Calculated properties

W₂C (ditungsten carbide) in P3̄1m, vacancy-mediated migration of zinc, W-site substitutional–vacancy pair, vacancy also on the W site; PBEsol on r²SCAN geometries (remark: not checked against measurements); impurity–vacancy binding energy (positive if attractive): 0.09 eV
amorphous In-Zn oxide (In:Zn = 5:1), O atom (bonded to 3 In and 1 Zn at 2.07 to 2.29 Å), defect-free, quenched sample 4; HSE06 on r²SCAN geometries (remark: such values missed their lab check; a learned potential made the glass); ¹⁷O QCC (C_Q): 3.16 MHz
Ga₇AlAs₈ in F4̄3m, point defect Gd_Al, ordered phase of the alloy; DD-RSH-CAM; shortest Gd–As separation, defect charge 0: 2.71 Å; Gd dopant offset from the lattice site at q = 0: 0.37 Å
(Al, V) co-doped monoclinic HfO₂ (P21/c) with 9.38% Al and 9.38% V on the cation sites, fully relaxed, single Hf₂₆Al₃V₃O₆₄ SQS; hybrid DFT (HSE06) (remark: not checked against measurements); shortest pseudocubic lattice parameter: 5.058 Å; intermediate pseudocubic lattice parameter: 5.078 Å; longest pseudocubic lattice constant: 5.339 Å
Mo(CO)6 adsorbed on Mo(321) precovered with 10.8 O per nm², 1.67 nm² cell; RPBE//rev-vdW-DF2 (remark: the same calculation in rev-vdW-DF2 missed its lab check on clean surfaces; an adsorbed state may be short-lived; it binds differently on the clean surface); ΔE_ads relative to the clean surface (positive = weaker adsorption): 2.67 eV
β-Si₃N₄(0001) with 6.0 surface NH₂ and 6.0 surface NH species per square nanometre, reaction N-H* + Ni(iPr-amd)2 → N-Ni(iPr-amd)* + HiPr-amd (first ligand exchange; iPr-amd = N,N'-diisopropylacetamidinato), surface cell area 1.50 nm²; r²SCAN+rVV10; difference in zero-point energy between the transition state and the adsorbed state: -0.16 eV; ZPE correction to the transition state energy, referenced to the separated reactants: -0.12 eV; zero-point vibrational contribution to ΔE_ads in the pre-reaction state: 0.04 eV; change in the reaction energy on including ZPE, for separated reactants going to separated products: 0.01 eV
a free-standing (111) film of 6 cation layers cut from polar orthorhombic (Pca21) HfO2, polar axis c, with 1 × (OH⁻ added on the positive face and H⁺ added on the negative face), doped with 2 Gd for Hf and 1 O vacancy per 45 Å² cell, dopants in the middle layers; LDA on r²SCAN+rVV10 geometries (remark: not checked against measurements; the doped film is only metastable; sensitive to the arrangement of H; its sign can depend on which middle layer the dopants took); dopant-induced shift in the vacuum-level step ΔE_vac (P+ surface minus P− surface): 0.06 eV
amorphous InGaZnO_x (In/Ga/Zn molar ratio 2/1/3), Zn atom (neighbours O at 1.93, 1.93, 1.95 and 2.07 Å; nearest metal Zn at 2.71 Å; 2.78 Å from the defect) at interstitial H (charge +1; as a hydroxyl; nearest metals In at 2.7 Å, In at 2.8 Å, Zn at 2.8 Å, Zn at 2.8 Å and Ga at 3.1 Å); HSE06 on r²SCAN geometries (remark: such values missed their lab check; a learned potential made the glass; includes a lasting rearrangement of the glass; the sign means little, as η is near 1); nuclear quadrupole coupling constant C_Q of ⁶⁷Zn: -11.5 MHz; EFG asymmetry parameter η: 0.86
bare GaN(10-10), band of the symmetric Si-C stretch of CH3 bonded to Si (one mode per cell) at the reacting site after the step SiMe3(NMe2) → SiMe3* + NMe2*, 1.0 nm² cell; r²SCAN+rVV10 (remark: not checked against measurements; the product may have lower forms); per-cell infrared absorption intensity for light polarized normal to the surface: 4.6 km/mol
amorphous InGaZnO_x (In/Ga/Zn molar ratio 1/1/2), Zn atom (bonded to 4 O; 2.88 Å from the defect) at interstitial H (charge +1; as a hydroxyl; nearest metals In at 2.7 Å, In at 2.8 Å, Zn at 2.9 Å, Zn at 2.9 Å and Ga at 3.1 Å); LAK on r²SCAN geometries (remark: such values missed their lab check; a learned potential made the glass); nuclear quadrupole coupling constant C_Q of ⁶⁷Zn: 30.1 MHz
phosphorus diffusion in the Rh lattice; RPBE (remark: the same calculation in r2SCAN missed its lab check); energy of substitutional P relative to the lowest-energy P configuration there: 0.00 eV; energy of the P_Rh–v_Rh pair above the most favourable P configuration there: 1.25 eV; P interstitial(cy) energy relative to the P ground-state configuration there: 0.80 eV
one Br atom on free-standing graphene with a four-atom hole (one C and its three neighbours) whose 6 rim atoms each carry one H; transition-state theory on HSE06-D3(BJ) on r²SCAN+rVV10 geometries (remark: not checked against measurements; the atom probably desorbs more easily than it passes; rough, by a factor of ten or more; no tunnelling); log_10[k(25 °C)/s⁻¹] for crossing the sheet-penetration barrier from the site where it lands: -23.2; log_10[k(400 °C)/s⁻¹] for crossing the sheet-penetration barrier from the site where it lands: -4.1
Ga dangling bond backed by two As atoms and one O atom near the Al₂O₃ interface with the cation-terminated (001) face of In₀.₅Ga₀.₅As, 0.5 Å into the In0.5Ga0.5As from interface 1, the upper cation-terminated (001) face of In0.5Ga0.5As against Al2O3, total charge 0, reaction: Ga-H + H′2 → Ga-H′ + HH′; RPBE + transition-state theory with a kT/h prefactor (remark: one path at one site in one model; not checked against measurements); log10(k_f/s⁻¹) with zero-point energy correction at 125 °C: -2.1; log10(k_f/s⁻¹) with zero-point energy correction at 400 °C: 4.3; decadic logarithm of the ZPVE-corrected rate constant of the reverse reaction in s⁻¹ at 125 °C: -2.9; decadic logarithm of the ZPVE-corrected rate constant of the reverse reaction in s⁻¹ at 400 °C: 3.8
C-doped InSb (F-43m, 2.3×10²⁰ cm⁻³, 1.56% of Sb sites substituted), periodically arranged neutral dopants, cell fixed to the undoped r2SCAN+rVV10 one; DFT (r2SCAN) (remark: the same calculation in HSE06 missed its lab check); change in conductivity effective mass on including SOC (pristine host, rigid-band model, same hole density): 20 %
a bilayer of GaSe-type Ga2SSe (S-Ga-Ga-Se from the bottom) on SnS2 in AbC BaaB stacking, sites lettered from the bottom, anions in capitals, strained to a common lattice; rev-vdW-DF2 (remark: not checked against measurements; sensitive to the choice of valence shells); energy relative to AbC AccA stacking: 1.48 meV per unit cell; perpendicular distance between facing atomic planes of neighbouring layers: 3.034 Å
amorphous In-Ga-Zn oxide (In:Ga:Zn = 2:3:1), O atom (bonded to 1 In and 2 Ga; 3.42 Å from the defect) at an O vacancy holding one H (charge +1; as H on metal; the missing O was bonded to 1 In, 2 Ga and 1 Zn; nearest metals Ga at 1.8 Å, Zn at 2.2 Å, In at 2.4 Å, Ga at 3.1 Å and Zn at 3.5 Å); DFT (r2SCAN) (remark: not checked against measurements; a learned potential made the glass; includes a lasting rearrangement of the glass; without the cell's charged background, about 0.2 eV higher per unit of positive charge; with the core hole its sign may differ); initial-state chemical shift of the O 1s binding energy from its mean in the defect-free film: 0.20 eV; ΔE_B(O 1s, initial state) with respect to the same site in the defect-free cell: -0.07 eV
hydroxylated α-Al₂O₃(0001) surface with 15.3 bridging OH groups per nm², Al atom (in C4H10AlO2; bonded to 2 O, and to 3 O of the surface) of the adsorbed product of the step O-AlMe(OiPr)* + H2O2 → O-Al(OMe)(OiPr)* + H2O (earlier: AlMe2(OiPr) monomer binds at O-H and loses Me as CH4), adsorption density 0.73 nm⁻²; PBEsol ΔSCF on r²SCAN+rVV10 geometries (remark: its lab check passed, but had no case like this; the product may have lower forms); ΔBE(Al 2p3/2) vs. the substrate peak: 0.18 eV
CoFe (equiatomic iron-cobalt) in Pm3̄m, under uniaxial tension along [110], all other stress components relaxed; DFT (PBEsol) (remark: past the first instability in PBEsol); true stress at 15% elongation: 32.4 GPa; true stress at 17.5% elongation: 34.9 GPa; true stress at 20% elongation: 36.6 GPa; true stress at 22.5% elongation: 38.1 GPa; true stress at 25% elongation: 38.8 GPa; true stress at 27.5% elongation: 38.7 GPa
single C atom on free-standing 1H-WSe₂ (monolayer), two Se vacancies, one per face, at the shortest possible distance, landing-site geometry; r²SCAN+rVV10; wavenumber of the guest's highest vibration in the harmonic approximation (sheet immobilised): 750 cm⁻¹; 2nd largest harmonic wavenumber from the guest-only partial Hessian (sheet frozen): 745 cm⁻¹; 3rd highest guest harmonic frequency in the rigid-membrane approximation: 463 cm⁻¹
amorphous InGaZnO_x (In/Ga/Zn molar ratio 3/1/2), O atom (neighbours Ga at 1.85 Å (which has 4 O), Zn at 1.95 Å (5 O), Zn at 2.08 Å (5 O), Zn at 2.43 Å (4 O); 2.82 Å from the defect) at an O vacancy holding two H (charge 0; as two H on metals; the missing O was bonded to 2 In, 1 Ga and 1 Zn; nearest metals In at 2.0 Å, In at 2.2 Å, Ga at 2.3 Å, Zn at 2.8 Å and Ga at 3.3 Å); r²SCAN ΔSCF (remark: not checked against measurements; a learned potential made the glass; includes a lasting rearrangement of the glass); O 1s binding energy relative to the average for oxygen in the defect-free film: 0.15 eV
single O vacancy in the near-interface region of an amorphous Al₂O₃/(2̄01)-oriented β-Ga₂O₃ structure, layer: amorphous Al₂O₃, distance from interface 1: 3.4 Å, bonded atoms: 3 Al; hybrid DFT (HSE06) (remark: one site in one model; one charge is only metastable; a lower structure may be missing; this method missed its lab check); Fermi-level position of the +2/+1 charge-state crossover above the β-Ga₂O₃ VBM: 4.49 eV; transition level below conduction band of β-Ga2O3 (+2/+1): -0.29 eV; trap energy E_T − E_V for the +2/+1 transition, with respect to the a-Al₂O₃ valence band: 3.81 eV; trap level (+2/+1) below E_C of a-Al₂O₃: 1.63 eV
TaC(100)-supported Sn_2 cluster (bare support), lowest-energy structure found, unreacted with the surface; r²SCAN+rVV10 (remark: this method missed its lab check); binding energy per atom relative to isolated adatoms (positive = bound): 0.04 eV; E_(N−1) + E_1 − E_N (adsorbed clusters and isolated adatom): 0.07 eV; energy released per atom on forming the adsorbed cluster from free gas-phase atoms (positive if exothermic): 3.73 eV
reaction NH₂* → NH* + H* on Ir(111) precovered with 7.8 NH per nm², 1.03 nm² surface supercell; rev-vdW-DF2 (remark: the layer has a lower arrangement that the search missed; the barrier may be far too high, as the path may not begin at the reactant's lowest pose; the barrier may be too low, as DFT didn't follow the whole path); magnitude of the imaginary vibrational wavenumber at the saddle point, slab kept rigid: 805 cm⁻¹
monoclinic HfO2 in P21/c, F on O's site next to Y on Hf's site, charge +1, spin 1/2, on the O site with 3 Hf at a mean 2.08 Å, about C1 symmetry, nucleus: Hf with 7 O at 2.04 to 2.24 Å, 2.15 Å from the atom with the most spin; DD-PBE0 on HSE06 geometries; integrated spin magnetization in the atom's Voronoi volume: -0.012 electrons
Hf₀.₅Zr₀.₅O₂ in the tetragonal P42/nmc structure with Sr replacing 3.12% of the cations, charge-balanced by vacancies on 1.56% of the O sites, in-plane cell vectors of the polar phase's (001) plane scaled by -2% biaxial strain, own orientation of lowest energy, one special quasi-random Zr₁₆Hf₁₅SrO₆₃ cell; HSE06 on r²SCAN+rVV10 geometries (remark: the same calculation in r2SCAN+rVV10 missed its lab check); total energy relative to the ferroelectric orthorhombic (Pca2_1) film: 30.6 meV per formula unit
bixbyite In2O3 in Ia-3, Zn on In's site next to Zr on In's site, charge 0, on the In site with 6 O at 2.18 Å and the In site with 6 O at 2.13 to 2.23 Å; DFT (r2SCAN); Bader charge on a single O atom at 3.5 Å from the defect centre: -1.28 e; Bader charge on a single O atom at 3.6 Å from the defect centre: -1.28 e; Bader charge on a single O atom at 3.7 Å from the defect centre: -1.33 e; average partial charge from Bader analysis of 2 indium atoms 4.3 Å away from the defect center: 1.93 e; Bader charge on a single In atom at 4.9 Å from the defect centre: 1.93 e
uncoated RuAl(110) substrate, ordered monolayer of the phosphonic acid C11H26NO3P (R-PO(OH)2 → RPO3H* + ½ H2, R = 11-aminoundecyl); r²SCAN+rVV10 on rev-vdW-DF2 geometries (remark: this kind of calculation missed its lab check; r2SCAN+rVV10's magnetism here may be an artefact); preferred areal density based on per-molecule energy (3.19 versus 3.99): 3.19 molecules/nm²
polar orthorhombic (Pca21) Hf0.5Zr0.5O2 with Y on 3.12% of the cation sites and P on 3.12% of the cation sites, stress-free, one quasi-random Hf15Zr15YPO64 cell, lowest unconstrained path found for polarization reversal in 32 formula units; DFT-LDA (remark: not checked against measurements; its saddle is one of uniform reversal); ΔE_sw (switching barrier): 16.6 meV per formula unit
SiO2 on the polar faces of GaN, added O atom (bonded to 1 N at 1.49 Å and 1 Ga at 1.79 Å with an angle of 95°; 0.2 Å into the amorphous SiO2 from the interface at the Ga face (0001) of GaN) at a Ga dangling bond (backed by three N) with added O (charge +1; 0.3 Å into the GaN from the interface at the Ga face (0001) of GaN) in a stack; hybrid DFT (HSE06) (remark: one small model of the interface); IAO partial charge on O in the ground state: -0.50 e
MgZnSe2 in P-4m2, As on Mg's site, an ordered alloy; r²SCAN+rVV10; number of unpaired electrons in the +2 charge state: 1; number of unpaired electrons in the +1 charge state: 0.0; number of unpaired electrons in the 0 charge state: 1; number of unpaired electrons in the -1 charge state: 0.0; on-site magnetic moment of As in the +2 charge state, integrated over the PAW sphere: 0.08 μB; on-site magnetic moment of As in the 0 charge state, integrated over the PAW sphere: 0.34 μB
Pmc21 MgZnO₂ doped with 1.3×10^21 cm^-3 Ga on Zn sites (6.25% substitution), neutral dopants arranged periodically in an ordered alloy, fixed undoped r2SCAN cell, without spin-orbit interaction; LAK on r²SCAN geometries (remark: not checked against measurements); E_F − E_C: 1.081 eV
gaseous CuCl(CNMe), name: chloro(methyl isocyanide)copper; binary-encounter-Bethe (BEB) theory on G0W0 levels//ωB97X-D3(BJ) (remark: not checked against measurements); total electron-impact ionization cross section at the peak: 13.2 Å²; electron kinetic energy at the ionisation cross-section peak (E_peak): 92 eV